Computed values

| Crystal | Symmetry | Case | Functional | Remark | Result |
|---|---|---|---|---|---|
| hexagonal Sc-Ni-In compound Sc3Ni2In4 | P-6 | Ga substituting for In (11-fold site), 1 in every 12 substituted | optPBE-vdW | - | density of states N(E) averaged over approximately E_F ± 0.4 eV 0.450 states/eV per atom |
| Pd5Au6 | C2/m | Cd substituting for Pd (next to 6 Au and 6 Pd), 1 in 15 | optPBE-vdW | - | density of states N(E) averaged over approximately E_F ± 0.4 eV 0.669 states/eV per atom |
| orthorhombic lanthanum gallium germanide (La3Ga3Ge) | Imm2 | neutral antisite Ga on the Ge sublattice, cell size N_atoms = 35 | r²SCAN | - | density of states N(E) averaged over approximately E_F ± 0.4 eV 0.672 states/eV per atom |
| fluorite-type platinum dialuminide | Fm-3m | Pd substituting for Al, 1 in every 16 substituted | LDA | - | density of states N(E) averaged over approximately E_F ± 0.4 eV 0.400 states/eV per atom |
| cubic V-Mn-In compound V6MnIn | Pm-3 | neutral antisite vanadium on the In sublattice, cell size N_atoms = 32 | r²SCAN | - | density of states N(E) averaged over approximately E_F ± 0.4 eV 0.937 states/eV per atom |
| Cr3Si-type Mo3Pt | - | - | optPBE-vdW | - | density of states N(E) averaged over approximately E_F ± 0.4 eV 1.059 states/eV per atom |
| AgCu7 | Cmmm | neutral Ag-on-Cu antisite (site 2 of 3), 32-atom cell | GGA-PBEsol | - | density of states N(E) averaged over approximately E_F ± 0.4 eV 0.290 states/eV per atom |
| Sc6Al2O | Fm-3m | - | HSE06 | - | density of states N(E) averaged over approximately E_F ± 0.4 eV 0.788 states/eV per atom |
| tetragonal ordered In0.625Ga0.375Te | I4/mmm | neutral antisite Te on the Ga sublattice (site 1 of 2), cell size N_atoms = 32 | GGA-PBEsol | - | density of states N(E) averaged over approximately E_F ± 0.4 eV 0.396 states/eV per atom |
| CaLa5Au6 | C2/m | neutral Au vacancy (next to 6 Au, 2 Ca and 6 La), 24-atom cell | AM05 | - | density of states N(E) averaged over approximately E_F ± 0.4 eV 0.935 states/eV per atom |
| trigonal palladium germanide (Pd2Ge) | P31m | Sn substituting for Pd (11-fold site), 1 in every 18 substituted | optPBE-vdW | - | density of states N(E) averaged over approximately E_F ± 0.4 eV 0.255 states/eV per atom |
| V2GaC | P63/mmc | Y substituting for V, 6.25% Y | WC | - | density of states N(E) averaged over approximately E_F ± 0.4 eV 0.573 states/eV per atom |
| rhombohedral AgIn4SbSe8 | R3m | neutral antisite Sb on the In sublattice (4-fold site), cell size N_atoms = 28 | N12 | - | density of states N(E) averaged over approximately E_F ± 0.4 eV 0.082 states/eV per atom |
| rhombohedral tin telluride (Sn2Te3) | R-3m | - | LDA | - | density of states N(E) averaged over approximately E_F ± 0.4 eV 0.512 states/eV per atom |
| trigonal iron aluminum germanide (FeAl6Ge2) | P31m | - | r2SCAN+SOC | doubtful | density of states N(E) averaged over approximately E_F ± 0.4 eV 0.283 states/eV per atom |
| tetragonal Hf-Fe-Ni compound Hf3Fe2Ni | P4/mmm | Pt substituting for Ni, 1 in every 4 substituted | r2SCAN+rVV10 | doubtful: the average over energy may be far from the value at the Fermi level itself, and can even change the other way | density of states N(E) averaged over approximately E_F ± 0.4 eV 0.690 states/eV per atom |
| tetragonal Ta-Rh-Ni-Zn compound TaRhNiZn | I-4m2 | Nb substituting for Ta, 1 in every 8 substituted | SOGGA | doubtful: the average over energy may be far from the value at the Fermi level itself, and can even change the other way | density of states N(E) averaged over approximately E_F ± 0.4 eV 0.596 states/eV per atom |
| orthorhombic Pd-Ni-In compound PdNiIn4 | Fmmm | - | r²SCAN | - | density of states N(E) averaged over approximately E_F ± 0.4 eV 0.437 states/eV per atom |
| cubic Cu3AsS4 | P-43m | P substituting for Cu, 1 in every 12 substituted | rev-vdW-DF2 | - | density of states N(E) averaged over approximately E_F ± 0.4 eV 0.352 states/eV per atom |
| orthorhombic Cr-Mo-Co compound CrMo2Co5 | Cmmm | - | SCAN+rVV10 | doubtful | density of states N(E) averaged over approximately E_F ± 0.4 eV 0.660 states/eV per atom; spin polarization near E_F 4.63 %; largest local magnetic moment (spin contribution) 1.638 μB |
| tetragonal magnesium rhodium aluminum silicide (Mg2Rh4AlSi) | P4/mmm | - | HSE06 | - | density of states N(E) averaged over approximately E_F ± 0.4 eV 0.136 states/eV per atom |
| trigonal Co-Ni compound Co7Ni2 | P-31m | - | mBEEF | - | density of states N(E) averaged over approximately E_F ± 0.4 eV 0.890 states/eV per atom; spin polarization near E_F -67.78 %; largest local magnetic moment (spin contribution) 1.946 μB |
| tetragonal Cu-Au-Li compound CuAu3Li16 | I4/m | - | GGA-PBEsol | - | density of states N(E) averaged over approximately E_F ± 0.4 eV 0.355 states/eV per atom; E_mix (ref. AuLi4 and CuLi4, both I4/m) 0.334 meV atom⁻¹ |
| rhombohedral calcium lanthanum cobalt oxide (CaLa2CoO6) | R-3 | neutral missing La atom, cell size N_atoms = 30 | r²SCAN | doubtful: the run may have ended in a false, metastable or unconverged electronic or spin state | density of states N(E) averaged over approximately E_F ± 0.4 eV 0.311 states/eV per atom; spin polarization near E_F -98.33 %; largest local magnetic moment (spin contribution) 1.450 μB |